Computed values

When the (Bi_{Si} + Zn_{Si}) complex in diamond cubic Si in Fd3̄m, #227 (in its lowest form at each charge) is calculated with HSE, the Ω_rel at q = 0 is 17.1 Å^3, the biaxial strain coefficient of the defect formation energy ((001) plane, tensile positive), lowest value over all orientations, charge state 0 is -142 meV/%, the biaxial strain coefficient of the defect formation energy ((001) plane, tensile positive), highest value over all orientations, charge state 0 is -126 meV/%, the rate of change of the formation energy with uniaxial-stress tensile strain along [110], q = 0, lowest value over orientations is -96 meV/% and the rate of change of the formation energy with uniaxial-stress tensile strain along [110], q = 0, highest value over orientations is -38 meV/%. We ran r²SCAN on the (Ga_{Ge} + V_{Ge}) complex in diamond-cubic Ge (at the measured lattice, charge -1) (remark: the ground state's spin is unsure) and found that its QTAIM charge of a single Ge atom 4.9 Å away from the defect centre is 0.00 e and its Ge Bader charge averaged over 5 atoms located 5.0 Å from the center of the defect is -0.01 e. When La,W-codoped polar orthorhombic Hf₀.₅Zr₀.₅O₂ (Pca2₁) with 12.5% La and 6.25% W on the cation sites (stress-free, one quasi-random Hf13Zr13La4W2O64 cell, uniform polarization reversal with oxygen crossing the cation planes, through Pbcm) is calculated with r²SCAN+rVV10, the average relative displacement of anions and cations on polarization reversal is 0.802 Å and the path-averaged Z* per anion is -2.03 e. We ran r²SCAN on an Ag_{Zr} center in monoclinic ZrO₂ in P2₁/c, #14 (charge +1) (remark: metastable, as the same atoms form a lower defect; the ground state's spin is unsure) and found that its O Bader charge averaged over 2 atoms located 2.0 Å from the center of the defect is -1.02 e, its q_Bader(O) at 2.1 Å from the defect centre (mean of 3 atoms, lower-valued of 2 distinct sets there) is -1.14 e, its O QTAIM charge (single atom, 2.1 Å from the defect centre, higher-valued of 2 site types there) is -1.04 e, its QTAIM charge of a single O atom 2.8 Å away from the defect centre is -1.29 e, its QTAIM charge of a single Zr atom 3.2 Å away from the defect centre is 2.66 e and its Zr Bader charge averaged over 2 atoms located 3.4 Å from the center of the defect is 2.67 e. When the ligand transfer F* + B(CH3)3 → CH3* + BF(CH3)2, which hands CH3 to a top Hf atom (originally bonded to 5 F and 1 O) on F-covered amorphous HfO₂ (6.7 F atoms/nm²) (1.19 nm² cell) is calculated with rev-vdW-DF2//r²SCAN+rVV10 (remark: not checked against measurements; one patch of a glass that a learned potential made; the surface is metastable, as it has a lower form), the adsorption energy of the reactant in the initial state, negative when bound is -0.46 eV, the reaction energy ΔE = E(separated products) − E(separated reactants) is 0.70 eV, the final-state energy before desorption, relative to the separated reactants is 0.32 eV and the desorption energy of the product molecule is 0.37 eV. When TaH3(cyclo[CCHCHCHCH])Cp adsorbed on N-terminated ε-TaN(10-11) is calculated with rev-vdW-DF2 (remark: an adsorbate's ring lies on the surface, and has nearly left its metal), the nearest surface N distance from adsorbate Ta is 2.16 Å, the d_min(Ta_ads-Ta_surf) is 2.97 Å, the nearest surface Ta distance from adsorbate C is 2.29 Å, the nearest surface Ta distance from adsorbate H is 1.92 Å, the maximum Ta-C bond length within the adsorbate is 2.46 Å and the longest C-C bond length in the adsorbate is 1.53 Å. We ran rev-vdW-DF2//r²SCAN+rVV10 on the etch step HCl(g) → Cl (on 1 In) + H (on 1 As) (HCl splitting its H-Cl bond, starting over In and As) on (110) face of In₀.₅Ga₀.₅As with no preadsorbed species (1.46 nm² cell) (remark: not checked against measurements; the alloy is an ordered stand-in) and found that its energy of adsorption before reaction (negative = favourable) is -0.47 eV, its reaction energy ΔE_r (product relative to isolated reactants) is -1.01 eV and its energy of the same dissociation relative to the separated reactants, product in its lowest-energy structure found even if bonded otherwise than in the equation is -1.10 eV. When the (Fe_{Ga} + In_{Ga}) complex in β-Ga₂O₃ (charge 0, spin 5/2, on the Ga site with 6 O at a mean 2.00 Å and the Ga site with 6 O at a mean 2.00 Å, about C1 symmetry, nucleus: Fe with 6 O at 1.94 to 2.12 Å, part of the defect and with the most spin) is calculated with PBEsol on HSE06 geometries (remark: transition-metal guests' couplings missed their lab check; the orbital term is left out, and may be large), the ⁵⁷Fe isotropic HFC constant is -16.5 MHz and the axial component T of the ⁵⁷Fe hyperfine tensor (A∥ = a_iso + 2T) is 0.14 MHz. We ran HSE06-D3(BJ)//r²SCAN+rVV10 on the reaction O-H* + Si(NMe2)4 → O-Si(NMe2)3* + HNMe2 (first ligand exchange) on hydroxylated α-cristobalite SiO₂(101) (single silanols, 4.9 OH/nm²) (1.63 nm² cell) (remark: not checked against measurements) and found that its pre-reaction adsorption energy (negative = energetically favorable) is -1.00 eV, its reaction energy after byproduct desorption, relative to the separated reactants is -1.35 eV, its overall reaction energy at the most favourable site found (isolated reactants → isolated products) is -1.43 eV, its reaction energy ΔE from non-interacting reactants to adsorbed products, desorption not included is -1.65 eV and its desorption energy of the gaseous byproduct is 0.30 eV. When Ge on La's site next to N on O's site in hexagonal La2O3 in P-3m1 (charge 0, on the O site with 4 La at 2.37 to 2.45 Å, atom: N with 1 Ge at 1.80 Å and 3 La at 2.49 to 2.67 Å, part of the defect) is calculated with r²SCAN ΔSCF (remark: such values missed their lab check), the N 1s BE shift referenced to the nitrogen-on-oxygen defect with charge -1 is 1.20 eV, the N 1s initial-state CLS vs. N_O (q = -1) is 0.99 eV and the final-state contribution to the N 1s core-level shift relative to N on the O site in charge state -1 is 0.21 eV. When single Cl atom on free-standing 1L h-BN with a four-atom vacancy of one B plus its three first neighbours (at the transition state for passing through) is calculated with rev-vdW-DF2 on r²SCAN+rVV10 geometries (remark: bonds of the sheet break open), the total magnetic moment μ_tot (spin contribution) is 1 μB. When an In atom (bonded to 6 O; 3.72 Å from the defect) at an O vacancy with one H 2.1 Å away (charge -1; as H on metal; the missing O was bonded to 2 In and 1 Ga; the metals nearest to the vacant site are Ga at 1.5 Å, In at 1.7 Å, In at 2.3 Å, Ga at 3.8 Å and In at 3.9 Å) in amorphous oxide with a metal composition of In:Ga:Zn = 2:1:1 is calculated with LAK on r²SCAN geometries (remark: such values missed their lab check, which had only other elements; a learned potential made the glass; metals trap two of the electrons, and in HSE06 such forms are almost never as stable as charge +1), the C_Q(¹¹⁵In) is 232 MHz. When an O atom (bonded to 1 Ga and 2 Zn; 3.10 Å from the defect) at an O vacancy (charge 0; the missing O was bonded to 2 Ga and 2 Zn; nearest metals Ga at 1.5 Å, Zn at 1.5 Å, Ga at 1.9 Å, Zn at 2.9 Å and Ga at 3.5 Å) in amorphous gallium zinc oxide with an atomic Ga:Zn ratio of 1:2 is calculated with r²SCAN (remark: such values missed their lab check; a learned potential made the glass), the nuclear quadrupole coupling constant C_Q of ¹⁷O is 4.63 MHz and the η_Q is 0.60. When a 3-atom Sb cluster on bare rutile TiO2(110) (lowest form found, unreacted with the surface) is calculated with GGA-PBEsol (remark: the same calculation in r2SCAN+rVV10 missed its lab check; depends on the slab's thickness), the energy gain per atom on clustering of isolated adatoms (positive if clustering is favorable) is 1.02 eV, the E_(N−1) + E_1 − E_N (adsorbed clusters and isolated adatom) is 1.96 eV and the cluster binding energy per atom with respect to atoms in vacuum (> 0 if bound) is 2.62 eV. We ran r²SCAN+rVV10 on Nd/Al co-doped CaTiO₃ perovskite (3 Nd replacing Ca and 3 Al replacing Ti per 8 f.u.) (one quasi-random cell, stress-free, space group P1, pseudocubic axes a ≤ b ≤ c) (remark: this method missed its lab check; the perovskite cell's tilts and polarity may come from its cation order; the cell is polar, so this may be a frozen ferroelectric's response) and found that its soft-mode frequency ω_s in the a direction is 120 cm^-1, its soft-mode frequency along the b axis is 110 cm^-1, its soft-mode frequency ω_s in the c direction is 110 cm^-1, its ratio of the soft-mode dielectric strength to the ionic permittivity along a is 0.22, its soft-mode fraction of the ionic dielectric tensor component ε_ion,bb is 0.10 and its soft-mode fraction of the ionic dielectric constant along c is 0.05. When dissociation of adsorbed O₂ into 2 adsorbed O atoms on Rh(211) at a Cl precoverage of 5.6 nm⁻² (1.07 nm² cell) is calculated with harmonic transition-state theory on rev-vdW-DF2 (remark: this method missed its lab check on clean surfaces' barriers; any barrier to entering the layer is left out; the saddle is mainly another motion than the bond's breaking), the decadic logarithm of the reactive sticking coefficient at 300 °C in the absence of blocking by the layer is 0.0. We ran r²SCAN+rVV10 on the reaction W-O + H2 → W-H + H-O of one molecule with one W-O bond in WO₃ glass (at one 1.83 Å bond picked as typical, with the attacked W bonded to 6 O, and the leaving O to 2 W at an angle of 112° to the bond) (remark: a learned potential made the glass; its cells are open ones, with large voids) and found that its calculated Γ-point band gap of the cell before the molecule is introduced is 2.59 eV and its calculated supercell band gap at Γ with the unreacted molecule nearby is 2.59 eV. We ran HSE06 on r²SCAN geometries on an In atom (bonded to 5 O; 3.53 Å from the defect) at an O vacancy holding one H (charge -1; as H on metal; the missing O was bonded to 1 In, 1 Ga and 1 Zn; nearest metals Ga at 1.8 Å, Zn at 2.5 Å, In at 2.6 Å, Zn at 3.0 Å and In at 3.5 Å) in amorphous oxide with a metal composition of In:Ga:Zn = 4:2:3 (remark: such values missed their lab check, which had only other elements; a learned potential made the glass; it may ionize in a larger cell; metals trap two of the electrons, and in HSE06 such forms are almost never as stable as charge +1) and found that its C_Q(¹¹⁵In) is -192 MHz. When the reaction Al-O + H2 → Al-H + H-O of one molecule with one Al-O bond in HfAl₂O₅ glass (at one 1.82 Å bond picked as typical, with the attacked Al bonded to 5 O, and the leaving O to 3 Al at angles of 98° and 132° to the bond, before the molecule comes) is calculated with r²SCAN+rVV10 (remark: a learned potential made the glass), the attacked-Al Bader charge is 2.52 e and the partial charge (Bader) on the leaving O is -1.66 e. We ran r²SCAN on rock salt ZnO with Na on 16.7% of the cation sites and Y on 16.7% of the cation sites (stress-free, one quasi-random Zn32Na8Y8O48 cell) (remark: the same calculation in r2SCAN+rVV10 missed its lab check) and found that its energy relative to the wurtzite phase is 6.4 meV per formula unit. We ran r²SCAN+rVV10 on Ga/InAs(110) (single adatom, bare surface) (remark: this method missed its lab check on metal adatoms) and found that its atomic adsorption energy with respect to the isolated atom (negative means binding) is -2.023 eV. We ran r²SCAN on vacancy-compensated Pr-doped ZrO₂ (monoclinic, P21/c) with 12.5% Pr on cation sites and 3.12% vacancies on O sites (stress-free, one quasi-random Zr28Pr4O62 cell) and found that its ⟨ε^S⟩, static relative permittivity is 20.9, its ε_min^S (static, smallest principal value) is 17.8, its intermediate principal static κ at fixed strain is 21.5 and its largest principal static relative permittivity ε^S is 23.2. When Al in place of Si at the coincidence heterointerface of tetragonal MoSi₂(110) and Si-terminated zinc-blende (3C) SiC(111) (most stable site, one solute atom per 0.71 nm², matched at 4:9 surface cells, rotated by 0.1°, SiC strained by -2% and -2.3%) is calculated with r²SCAN (remark: an idealized interface, with no sites tried inside the SiC), the solute-to-nearest-Si distance for the Al solute is 2.56 Å, the solute-to-nearest-Mo distance for the Al solute is 2.65 Å, the solute-to-nearest-C distance for the Al solute is 2.86 Å, the q_Bader of the Al solute is 1.94 e and the volume of the Voronoi polyhedron around the Al solute is 14.2 Å^3. When a surface O atom (bonded to 2 Ta, and to Mo of the adsorbate; 2.9 Å below the adsorbate-free surface's top heavy atom) beside intact adsorbed MoO2Cl2 on OH-terminated amorphous Ta₂O₅ (4.7 OH nm⁻²) (coverage 0.79 per nm²) is calculated with HSE06 ΔSCF on r²SCAN+rVV10 geometries (remark: its lab check passed, but had no case like this; one small patch, and a learned potential made the glass; the surface is metastable, as it has a lower form), the E_B(O 1s) (adsorbate-free surface E_vac = 0, calibrated to one experimental line) is 535.47 eV and the O 1s binding energy shift relative to the substrate peak is 0.16 eV.